Calculated properties

r2SCAN, for one domain at 0 K gives rhombohedral O3PbZr in R3c an abs(d_33) of 26.1 pC/N.

r2SCAN, for one domain at 0 K predicts that trigonal CuScSe2 in P3m1 has an abs(d_33) of 0.6 pC/N.

a symmetry test for piezoelectricity predicts that rhombohedral BiO6ScSr2 in R-3 has an abs(d_33) of 0.0 pC/N, a largest squared coupling factor of the longitudinal thickness mode of 0.0 %, a largest d_33 over all crystal orientations of 0.0 pC/N, an e_33,max of 0.00 C/m², a highest e31,f of a substrate-clamped film of 0.00 C/m² and a maximum longitudinal piezoelectric voltage coefficient of 0 mV m/N.

r2SCAN, for one domain at 0 K gives CaTiO3 in R3c an abs(d_33) of 30.8 pC/N.

r2SCAN, for one domain at 0 K predicts that Na2MgSiS4 in Pc has an abs(d_33) of 35.2 pC/N.

r2SCAN, for one domain at 0 K gives trigonal BaO2Zn in P3121 an abs(d_33) of 0.0 pC/N.

r2SCAN, for one domain at 0 K predicts that trigonal B2Cs3O12Ta3 in P31m has an abs(d_33) of 72.5 pC/N.

a symmetry test for piezoelectricity predicts that monoclinic Cl8Li3NaZn2 in P21/m has an abs(d_33) of 0.0 pC/N, a largest squared coupling factor of the longitudinal thickness mode of 0.0 %, a largest d_33 over all crystal orientations of 0.0 pC/N, an e_33,max of 0.00 C/m², a highest e31,f of a substrate-clamped film of 0.00 C/m² and a maximum longitudinal piezoelectric voltage coefficient of 0 mV m/N.

r2SCAN+rVV10, for one domain at 0 K gives tetragonal CdNa6Te4 in P-42m an abs(d_33) of 0.0 pC/N.

r2SCAN, for one domain at 0 K predicts that tetragonal ordered MgSe0.5S0.5 in P-4m2 has an abs(d_33) of 0.0 pC/N.

r2SCAN, for one domain at 0 K predicts that NaAgNb2O6 in R3 has an abs(d_33) of 12.6 pC/N.

r2SCAN, for one domain at 0 K gives hexagonal Ge3KO9Ta in P-6c2 an abs(d_33) of 0.0 pC/N.